(103) ZrVW surface (space group Imma); DFT (r2SCAN); workfunction 3.71 eV
Mg3ZnO4 (space group Pm-3m); derived from HSE06, and from the study of self-trapping (r²SCAN, with the carrier's self-interaction removed), with any spin-orbit correction; calculated band gap (including any spin-orbit correction) minus the self-trapped hole level depth 3.12 eV
BaAg5Al7 (space group Imm2); DFT (r2SCAN); net magnetic moment μ 0.00 Bohr magnetons per atom
Ti3Co4Ga (space group R-3m); DFT (PBEsol); net magnetic moment μ 0.35 Bohr magnetons per atom
(01-18) ZnGaAsS surface (space group R3m); DFT (r2SCAN); specific surface energy 0.60 J m⁻²
Ti4N (space group Cmmm), (201) surface; DFT (r2SCAN); ΔE_OH* (r2SCAN) -3.25 eV; adsorption energy E_ads of Cl at the r2SCAN level -3.24 eV; r2SCAN adsorption energy of Cl relative to that of OH 0.005 eV
Ce3PuO8 (space group Cmmm); DFT (r2SCAN); ΔEf -3.68 eV/atom
Pd7Au4Hg (space group P-1); DFT (r2SCAN); mean atomic volume 16.2 Å³/atom
orthorhombic dysprosium chromite; r²SCAN+rVV10; ΔEf -3.31 eV/atom
CaCl2-type CaBr2 (space group Pnnm); hybrid DFT (HSE06); calculated electronic band gap 5.93 eV
K4CaBr6 (space group R-3c); r²SCAN+rVV10; mean atomic volume 33.3 Å³/atom
Sr3In4Pb (space group Cmcm); DFT (PBEsol); mean atomic volume 30.5 Å³/atom
Zn3P2S8 (space group P-4n2); r²SCAN+rVV10; ΔEf -0.58 eV/atom
double perovskite Sr2ErMoO6, neutral V_O center, in the oxygen-rich limit; DFT (r2SCAN); ΔEf 5.70 eV
MgHgSeS (space group R3m), Cu_i center; a hydrogen-like model (on r²SCAN+rVV10's band mass) (remark: a hydrogen-like estimate); position of the defect's donor level below E_CBM 0.01 eV; ionization energy of the deepest defect level, measured from the nearer band edge 0.01 eV
Sc3Hf2N4 (space group C2/m); DFT (r2SCAN); mass density 7.89 g/cm^3; energy above the lowest-energy combination of other phases 74 meV/atom; cohesive energy of the solid 6.77 eV/atom; density of states at the Fermi energy 0.31 per eV per atom
MnIr2 (space group Cmmm), (311) surface; RPBE (remark: on (311), next to Ir and Mn); dissociation barrier of adsorbed O2 (RPBE) 0.21 eV; E_ads(dissociated O2, adjacent fragments, RPBE) -3.16 eV
CoNiPt2 (space group P4/mmm); DFT (r2SCAN); mean atomic volume 13.2 Å³/atom
Cs2KSb2Br9 (space group P-3m1); r²SCAN+rVV10; flatness of the equilibrium crystal habit 1
gamma-In2Se3 (space group P61); hybrid DFT (HSE06); calculated electronic band gap 2.02 eV [measured: band gap = 1.81 eV (γ)]
Rb2Pd3S4 (space group Fddd); DFT (r2SCAN); modulus of rigidity 11 GPa; Young modulus 29 GPa
L12 Ni3Ge; DFT (r2SCAN); mean atomic volume 11.0 Å³/atom
SbAs3Te6 (space group Cm); r²SCANh; calculated electronic band gap 0.71 eV
Co7Ni3 (space group Amm2); DFT (r2SCAN); maximum local magnetic moment 2.02 μ_B; spontaneous magnetization 1.64 T; absolute spin polarisation at the Fermi level 65 %; FM stabilisation energy against the most favourable competing order 60 meV per magnetic atom